Calculated properties

alpha-tellurium dioxide (space group P41212), Gd-on-Te substitution
functional: hybrid DFT (HSE06)
remark: the host's gap may be too narrow; not checked against measurements; 4f levels left out
(1+/2+) CTL above the VBM: 0.87 eV
(1+/2+) CTL below the CBM: 3.32 eV
(1−/1+) CTL above the VBM: 0.96 eV
(1−/1+) CTL below the CBM: 3.24 eV

clean Au(111) single-crystal surface, ordered monolayer of the phosphonic acid C11H23O3P (R-PO(OH)2 → RPO3H* + ½ H2, R = undec-10-enyl), surface density 3.43 molecules per nm², 1 in each cell
functional: BEEF-vdW on rev-vdW-DF2 geometries
remark: not checked against measurements; without the herringbone reconstruction
SAM formation energy per molecule vs the unfunctionalized surface and gas-phase precursor (negative if exothermic): -0.70 eV
WF of the uncoated surface: 5.35 eV

bare bixbyite In2O3(111), reacted BCl3 (split into BCl2 (on O) and Cl (on In)), coverage 0.56 per nm²
functional: r2SCAN on r2SCAN+rVV10 geometries
remark: other products may be lower
adsorbate-induced VL shift vs. the surface before adsorption: 0.28 eV

Ga3AlP4 (space group P-43m), Ce on Al's site, an ordered alloy, with the pure elements as reservoirs
functional: hybrid DFT (HSE06)
remark: a hybrid suits this metal reservoir poorly; not checked against measurements
E_form (EF at midgap): 0.31 eV
most stable charge state with the Fermi level at midgap: 0.00 e
E_f(q = 0, EF = E_VBM): 0.31 eV

short-circuited W(110)/Hf0.5Zr0.5O2(001)/W(110) capacitor with a polar Pca2_1 film, 8 cation planes thick, ordered alloy, bcc W strained to fit the film, abrupt single-domain model, polarization counted from cubic fluorite, with Mg in place of all the outermost cations and 1 O removed for each outermost cation at its top interface, at the top electrode
functional: PBEsol with a finer k-mesh on r2SCAN+rVV10 geometries
remark: the same calculation in r2SCAN+rVV10 missed its lab check; includes any change in the interface's bonding
n-type Schottky barrier for P away from the electrode relative to P toward it: 0.30 eV

amorphous Ga-Zn oxide (Ga:Zn = 5:1), O atom (bonded to 2 Ga and 1 Zn; 3.74 Å from the defect) at an O vacancy holding one H (charge -1; as H on metal; the missing O was bonded to 3 Ga; nearest metals Ga at 1.9 Å, Ga at 2.0 Å, Ga at 2.5 Å, Ga at 2.9 Å and Zn at 3.0 Å)
functional: DFT (r2SCAN)
remark: such values missed their lab check; a learned potential made the glass; metals trap two of the electrons; includes a lasting rearrangement of the glass
¹⁷O QCC (C_Q): 4.55 MHz
asymmetry parameter η of the electric field gradient tensor: 0.71

HCOOH* decomposition to COOH* + H* over Rh(111) in the presence of coadsorbed ethylcyclopentadienyl (EtCp) at 1.9 nm⁻², surface cell area 1.57 nm²
functional: RPBE//rev-vdW-DF2
remark: any barrier to entering the layer is left out
TS energy vs. gas-phase reactant: 0.81 eV

amorphous In-Zn-O with In:Zn = 1:2, Zn atom (neighbours O at 1.93, 1.94 and 1.95 Å; H at 1.65 Å; nearest metal In at 2.91 Å; 1.65 Å from the defect) at an O vacancy holding two H (charge +2; as one H on metal and a hydroxyl; the missing O was bonded to 2 In and 1 Zn; nearest metals Zn at 1.9 Å, In at 2.0 Å, In at 2.0 Å, In at 3.2 Å and Zn at 3.9 Å)
functional: HSE06 on r2SCAN geometries
remark: such values missed their lab check; a learned potential made the glass
⁶⁷Zn quadrupolar coupling constant C_Q: 10.3 MHz
asymmetry parameter η of the electric field gradient tensor: 0.45

hydroxylated hexagonal La2O3(0001) (10.0 OH nm⁻²), reaction O-H* + O-Ti(NMe2)3* → (O)2Ti(NMe2)2* + HNMe2 (later ligand exchange; following O-H* + Ti(NMe2)4 → O-Ti(NMe2)3* + HNMe2; the grafted Ti is bonded to one O and one OH of the surface), 1.20 nm² surface cell
functional: HSE06-D3(BJ)//r2SCAN+rVV10
remark: not checked against measurements; includes a rearrangement after desorption; other bonds change too
product desorption energy: -0.14 eV

aqueous conversion of [Ce(C2O4)3(H2O)2]³⁻ (distorted dodecahedral, doublet, ligand bound by 6 carboxyl O) to [Ce(C2O4)3(H2O)]³⁻ (capped octahedral, doublet, ligand bound by 6 carboxyl O), balanced by liquid water; ligand, in any protonation state: oxalate
functional: LC-ωPBE-D3(BJ)/SMD//B3LYP-D4 with no outer waters
remark: not checked against measurements
Gibbs energy change under standard-state conditions at 25 °C: 2.5 kJ mol⁻¹

tetragonal BaTiO3 (001) (space group P4mm) grown on SrO-terminated SrRuO3(001) and capped by SrO-terminated SrMoO3(001), in short circuit, 17 cation planes thick, ending in TiO2, cubic perovskite SrRuO3 and cubic perovskite SrMoO3 strained to fit the film, abrupt single-domain model, polarized away from the top interface, reached by spontaneous reversal from the opposite polarity
functional: LDA on r2SCAN+rVV10 geometries
remark: the same calculation in HSE06 missed its lab check; sensitive to the k-mesh; sensitive to spin; a band edge is near the Fermi level in r2SCAN+rVV10, so carriers may spill into the film
electron injection barrier at the electrode from which the polarization points away: 0.24 eV
n-type SBH (polarization into the interface): -0.02 eV
p-type SBH (polarization away from the interface): 1.54 eV
depth of the valence-band maximum below the electrode Fermi level (P toward the interface): 1.79 eV

Hf_Ga defect near the interface between amorphous HfO2 and the amorphous InGaZnO4 beneath it, layer: amorphous InGaZnO4, distance from interface 1: 2.2 Å, bonded atoms: 5 O
functional: TASK
remark: one site in one model; shallow levels aren't counted
stable defect charge from VBM to CBM of amorphous InGaZnO4: 1 e

gas-phase abstraction Rh(MeCp)(chd) + O → Rh(cyclo[CH2CHCHCHCHCH])(MeCp) + OH, chd: 1,3-cyclohexadiene
functional: transition-state theory with Eckart tunneling on PBE0-D3(BJ)//ωB97X-D3(BJ)
remark: not checked against measurements; in ωB97M-V at 300 °C it's limited by collisions, so only an upper bound; overstated, as the saddle lies below the reactants; the pair may be trapped as a complex
log10 of the high-pressure-limit rate constant (cm³ molecule⁻¹ s⁻¹) at 100 °C: -9.2
log10 of the high-pressure-limit rate constant (cm³ molecule⁻¹ s⁻¹) at 200 °C: -9.2
log10 of the high-pressure-limit rate constant (cm³ molecule⁻¹ s⁻¹) at 300 °C: -9.2
log10 of the high-pressure-limit rate constant (cm³ molecule⁻¹ s⁻¹) at 400 °C: -9.1

uncovered (111) face of copper, Zr atom (bonded to 3 N and 5 C) of intact adsorbed ZrCp(NMe2)3, adsorbed at a surface density of 0.67 × 10¹⁴ per cm²
functional: RPBE ΔSCF on r2SCAN+rVV10 geometries
remark: its lab check passed, but had no case like this; its calibration, in a metal, may not carry over; less sure for a transition metal in a compound
Zr 3d5/2 core-level binding energy (CLBE, Fermi-level reference, aligned to one measured peak): 180.72 eV

short-circuited Au(111)/Hf0.5Zr0.5O2(001)/Au(111) capacitor with a polar Pca2_1 film, film thickness 8 cation planes, chemically ordered alloy, face-centered cubic gold strained in-plane to match the film, atomically sharp interfaces, single-domain state, P measured from cubic fluorite
functional: PBEsol with a finer k-mesh on r2SCAN+rVV10 geometries
remark: the same calculation in r2SCAN+rVV10 missed its lab check; an electrode reconstructed; includes any change in the interface's bonding
n-type Schottky barrier for P away from the electrode relative to P toward it: -0.10 eV

silicon carbide (space group F-43m), compressed along the [100] axis, cell otherwise free to relax
functional: DFT (r2SCAN)
transverse strain along [010] at 12% compressive strain: 3.8 %
transverse strain along [010] at 14% compressive strain: 4.5 %
transverse strain along [010] at 16% compressive strain: 5.3 %
transverse strain along [010] at 18% compressive strain: 6.0 %
transverse strain along [010] at 20% compressive strain: 6.8 %
transverse strain along [010] at 22% compressive strain: 7.6 %

Cl-for-O substitution in amorphous Ga-Zn oxide with 1 Ga to every 1 Zn
functional: HISS
remark: a learned potential made the glass; not checked against measurements
O vacancy filling energy standard deviation across sites (½Cl2 as the source, initial charge 0, final charge +1, Fermi energy at the CBM): 0.46 eV
O vacancy filling energy standard deviation across sites (½Cl2 as the source, initial charge +2, final charge +1, Fermi energy at the CBM): 0.64 eV

Al2O3-covered Al0.25Ga0.75N(0001), Al atom (bonded to 1 O at 1.76 Å, 2 N at 1.85 to 1.87 Å and 1 F at 1.91 Å; bonded to the added F; 0.8 Å into the Al0.25Ga0.75N from the interface at the Ga face (0001) of Al0.25Ga0.75N) at an N vacancy with added F (charge +2; 1.4 Å into the Al0.25Ga0.75N from the interface at the Ga face (0001) of Al0.25Ga0.75N) in a stack
functional: HSE06 ΔSCF
remark: atoms' shifts narrowly missed their lab check; one small model of the interface; the glass has partly ordered; the frozen core made Al's shifts 12% off in test molecules
change in the same atom's Al 2p binding energy on introducing the defect: 1.58 eV

Ga7AlAs8 (space group F-43m), C on Ga's site, an ordered alloy, on the 4a site with 4 As neighbours at a mean 2.46 Å
functional: r2SCAN with HSE06 band edges
remark: a further charge may be stable; this method missed its lab check
most positive stable charge state: 1 e
minimum stable charge state: -1 e

gas-phase ion-pair formation e⁻ + Ru(NMe2) → Ru⁻ + NMe2⁺ (rearranged) + e⁻
functional: B2GP-PLYP-D3(BJ)//ωB97X-D3(BJ)
remark: not checked against measurements; an atom's spin-orbit lowering may be too small
thermodynamic threshold energy at 0 K: 7.17 eV

amorphous In-Zn-O with In:Zn = 5:1, O atom (bonded to 3 In; to 4 In without the defect; 3.79 Å from the defect) at an O vacancy holding two H (charge 0; as two H on metals; the missing O was bonded to 3 In; nearest metals In at 2.0 Å, In at 2.1 Å, In at 2.2 Å, In at 3.3 Å and Zn at 3.3 Å)
functional: DFT (r2SCAN)
remark: not checked against measurements; a learned potential made the glass; with the core hole its sign may differ
initial-state oxygen 1s core-electron binding energy minus its mean value in the film without defects: 0.04 eV
initial-state contribution to the O 1s binding energy shift, referenced to the same atom with no defect present: -0.17 eV

c-silicon, S at a substitutional site adjacent to Sb at a substitutional site, charge-state-specific ground-state geometry
functional: hybrid DFT (HSE06)
remark: a charge isn't stable at this strain
thermodynamic transition level +1/0 above the valence band edge for +2% biaxial strain on (001), in the most stable defect orientation: 0.834 eV

adsorbed CH2C(CH2)N on NiSi(111) (mixed Ni/Si termination, Ni precoverage 2.6 nm⁻²), surface cell area 1.16 nm²
functional: optB88-vdW//rev-vdW-DF2
remark: the same calculation in rev-vdW-DF2 missed its lab check on clean surfaces
E_form (ref. CH4(g), NH3(g), H2(g)): 2.79 eV

an O vacancy near the interface of orthorhombic HfO2(100) on amorphous Al2O3, 1.3 Å into the amorphous Al2O3 from interface 1, at a site bonded to 3 Al
functional: HISS
remark: one site in one model; shallow levels aren't counted; includes a wider rearrangement of the stack; a lower structure may be missing
stable charge state with the Fermi level at the VBM of orthorhombic HfO2: 2 e
stable charge state with the Fermi level at the CBM of orthorhombic HfO2: 0.00 e